Q: What does DFT-HSE06 give for Nb2O8Sr3 (No. 166)?
A: The net magnetic moment is 0.00 μB per atom.

Q: What does DFT-r2SCAN give for CaLiMgN3Si (No. 12)?
A: The shear modulus is 72 GPa and the Young's modulus is 178 GPa.

Q: What does DFT-PBEsol give for S3Sc6Se2 (No. 12)?
A: The net magnetic moment is 0.00 μB per atom.

Task: estimate the DFT-r2SCAN result for Cu2HgSSiTe3 (No. 8).
Answer: bulk modulus 55 GPa

Q: What does r²SCAN+U give for monoclinic perovskite bismuth manganite (No. 15) (remark: without scattering by spins)?
A: The lattice thermal conductivity along a at 300 K by the Boltzmann equation in r2SCAN+U is 2.82 W/(m K), the lattice thermal conductivity along b at 300 K by the Boltzmann equation in r2SCAN+U is 2.31 W/(m K), the lattice thermal conductivity along c at 300 K by the Boltzmann equation in r2SCAN+U is 2.41 W/(m K), the lattice thermal conductivity in its best direction at 300 K by the Boltzmann equation in r2SCAN+U is 3.00 W/(m K) and the mean lattice thermal conductivity with one isotope of each element at 300 K by the Boltzmann equation in r2SCAN+U is 2.56 W/(m K).

Q: What does DFT-HSE06 give for O5Y2Zr (No. 62)?
A: The calculated least direct gap is 4.71 eV.

Q: What does HSE06 with spin-orbit coupling where it matters, over all directions give for AgInTe4Zn2 (No. 82) (carriers: electrons)?
A: The mean electron effective mass is 0.11 electron masses.

Task: estimate the DFT-r2SCAN result for Mg3OSc6 (No. 166) (remark: the magnetic order is undecided).
Answer: largest atomic moment 0.30 μB, magnetisation 0.24 T, size of the spin polarisation at Fermi level 14 % and lead of parallel spins over the best other order 4 meV per magnetic atom

Task: estimate the r²SCAN+rVV10 result for MoN5Sr5 (No. 12).
Answer: bulk modulus 47 GPa

Q: What does DFT-r2SCAN give for As2OSrTi2 (No. 123)?
A: The net magnetic moment is 0.00 μB per atom.

Q: What does r²SCAN+rVV10 give for the (201) surface of L10 NiPt (P4/mmm)?
A: The surface energy is 2.41 J/m².

Q: What does DFT-r2SCAN give for SiTaTi (No. 69)?
A: The ratio of the second-greatest to the greatest of the three principal plasma energies is 0.60, the share of sunlight that a flat surface absorbs is 44 %, the transmittance of daylight through a film 200 nm thick is 0.00 %, the plasmonic quality −ε1/ε2 at 555 nm is 0.00, the reflectance at 555 nm is 53 % and the contrast of the reflectance between polarisations at 555 nm is 11 points.